First-principles data

## PtBe4Al in P63mc
r²SCAN results
shear modulus: 129 GPa
Young's modulus E: 307 GPa

## MgBeSe2 in I-42d, temperature: 300, grain: 20
Boltzmann equation in r²SCAN results
average lattice thermal conductivity at 300 K from the Boltzmann transport equation with r2SCAN: 18.96 W m-1 K-1
lattice contribution to the thermal conductivity along the least conducting axis at 300 K, calculated by solving the BTE with the r²SCAN functional: 17.26 W m-1 K-1
ratio of κ_L in the most conductive direction to that in the least conductive at 300 K (Boltzmann transport, r²SCAN): 1.15
mean ratio of phonon line width to phonon frequency at 300 K (DFT-BTE, r2SCAN): 0.62 %
relative coherence contribution to the lattice thermal conductivity at 300 K (BTE, r2SCAN): 0.80 %
average lattice thermal conductivity at 300 K for a grain size of 20 nm (r2SCAN): 4.2 W m-1 K-1

## (011)-oriented InSb3O6 surface in P21
r²SCAN+rVV10 results
surface energy σ: 0.39 J/m^2

## TiV2O7 in Cmmm
r²SCAN+U, of the electrons alone, at long wavelengths results
birefringence: 0.296
refractive index (RI): 2.219

## Ca2PdV2O8 in C2/m
the Bethe-Salpeter equation (on r²SCAN's bands) results
BSE-calculated electron–hole binding energy of the lowest-lying spin-singlet exciton: 1.834 eV
singlet–triplet exchange splitting of the lowest exciton: 491.7 meV
first bright exciton's oscillator strength in its most strongly absorbed polarisation: 2.2 per nm³
total oscillator strength of the first bright excitonic transition: 0.74 per nm³
splitting between the lowest singlet and the first non-dark singlet: 1088 meV
E(first bright exciton) − E(S_1): 1246 meV

## Ag2MgIn4Te4Se4 in P-42m
r²SCAN+D4 results
calculated E_gap: 0.35 eV

## CaCuPt2O6 in Cmmm, temperature: 300, mass of: Ca, mass: 137.3
Boltzmann equation in r²SCAN+U, with Ca's mass set to 137.3 results
remark: without scattering by spins
b-axis κ_L at 300 K (r2SCAN+U, phonon BTE, one element's mass altered): 25.46 W m-1 K-1
κ_L along c at 300 K (r2SCAN+U BTE, modified mass for one element): 52.24 W m-1 K-1

## CsK2Fe8Te8 in Immm
r²SCAN results
volume per atom: 29.0 A^3/atom

## LiAlW2N4 in P-3m1
HSE results
calculated E_gap: 0.92 eV

## Ag2Pd3Se4 in P21/c
HSE results
calculated E_gap: 0.18 eV

## Bi4Te in Cm, spin-paired calculation
r²SCAN+rVV10 results
theoretical density: 9.13 g/cm^3
cohesive energy E_c: 2.58 eV/atom
N(E_F): 0.072 per eV per atom

## Cd2Hf7O16 in R-3
r²SCAN results
shear modulus: 85 GPa
Young's modulus E: 222 GPa

## Sr2SF2 in P-3m1
PBE0 results
high-frequency relative permittivity: 2.95
minimum optical phonon frequency at q = 0: 102 cm^-1
highest zone-centre phonon wavenumber with the longitudinal-optical (LO) correction: 361 cm^-1

## NiHg in Pm-3m, (221) surface, no spin
r²SCAN results
surface energy σ: 1.12 J/m^2

## Se5S in C2
r²SCAN+rVV10 results
theoretical density: 4.47 g/cm^3
formation energy with respect to competing phases: 18 meV/atom
cohesive energy E_c: 2.75 eV/atom

## 1T-PtS2 in P-3m1
HSE results
calculated lowest direct bandgap: 1.62 eV